DFT results

formula	space group	system	theory	result	measured
orthorhombic Sr₂PtO₂S₂	No. 44	-	MACE-MPA-0 (machine-learned potential)	enthalpy of formation -1.47 eV per atom	-
GeSi3	R3m	-2% biaxial strain in the (0001) plane	GFN1-xTB (tight binding)	frequency of the lowest Γ-point optical mode (negative values denote imaginary frequencies) 77.63 cm^-1	-
rhombohedral GeBi₂Te₄	No. 166	at a pressure of 2 GPa	r2SCAN+rVV10	calculated bandgap 0.60 eV	GeBi2Te4 (R-3m) at ambient pressure: band gap = 0.18 eV
Ta2Nb2AsP3	Cm	-	PBEsol	volume 15.9 Å3/atom	-